DFT results

compound, space group, case, method, remark, result
K2TaBr6, "Fm-3m, no. 225", "under biaxial strain of +1.5% in the (001) plane, other dimensions fixed", r²SCAN, -, electronic DOS in a window of about ±0.2 eV centered on the Fermi energy 1.022 states/eV per atom; energy difference ΔE with respect to the unstrained lattice 1.336 meV/atom; average in-plane stress (tensile positive) 0.449 GPa
PtAgCuAl, "Pmmm, no. 47", -, LDA, -, electronic DOS in a window of about ±0.2 eV centered on the Fermi energy 0.377 states/eV per atom; Fermi velocity averaged over the Fermi surface 7.005 10⁵ m/s
Cu3AsS4, "Pm, no. 6", -, PBEsol, -, electronic DOS in a window of about ±0.2 eV centered on the Fermi energy 0.452 states/eV per atom
Ge2TiTe4, "C2/m, no. 12", -, HSE06, "doubtful: the average over energy may be far from the value at the Fermi level itself, and can even change the other way", electronic DOS in a window of about ±0.2 eV centered on the Fermi energy 0.063 states/eV per atom
CuTi4Al5, "P4/mmm, no. 123", shear strain of +0.75% between the [001] and [110] directions, r2SCAN+D3(BJ)-ATM, -, electronic DOS in a window of about ±0.2 eV centered on the Fermi energy 0.648 states/eV per atom; energy difference ΔE with respect to the unstrained lattice 0.344 meV/atom; shear component of the stress tensor 0.963 GPa
Ru2CoPt4Cu, P4/mmm, -1.5% biaxial strain in the (001) plane, HSE06, -, electronic DOS in a window of about ±0.2 eV centered on the Fermi energy 0.529 states/eV per atom; spin polarisation in the vicinity of the Fermi level 3.58 %; maximum local spin moment 2.402 Bohr magnetons
Ba4Se3, "C2/m, no. 12", using the Sr4Se3 cell parameters, PBEsol, -, electronic DOS in a window of about ±0.2 eV centered on the Fermi energy 0.625 states/eV per atom; modulus of rigidity (Hill average) 7.63 GPa; aggregate Young's modulus Y (VRH) 21.60 GPa; Poisson's ratio (Hill) 0.415; longitudinal wave velocity of the polycrystalline aggregate 3.077 km/s; vt (polycrystal) 1.170 km/s
IrCoAl2, "P4/mmm, no. 123", -, HSE06, -, electronic DOS in a window of about ±0.2 eV centered on the Fermi energy 0.182 states/eV per atom; spin polarisation in the vicinity of the Fermi level 22.55 %; maximum local spin moment 0.895 Bohr magnetons
TiNi3AlGa, "Pmm2, no. 25", -, LDA, -, electronic DOS in a window of about ±0.2 eV centered on the Fermi energy 0.757 states/eV per atom
Pd2Ni3GeSi3, "Amm2, no. 38", shear strain of +2.4% between the [010] and [100] directions, TASK, doubtful, electronic DOS in a window of about ±0.2 eV centered on the Fermi energy 0.306 states/eV per atom
B2 TiRu, -, -1.5% [111] uniaxial strain, HSE06, -, electronic DOS in a window of about ±0.2 eV centered on the Fermi energy 0.152 states/eV per atom; Fermi velocity averaged over the Fermi surface 8.654 10⁵ m/s
ordered AgGaS1.5Se0.5, "R3m, no. 160", -, rev-vdW-DF2, -, electronic DOS in a window of about ±0.2 eV centered on the Fermi energy 0.400 states/eV per atom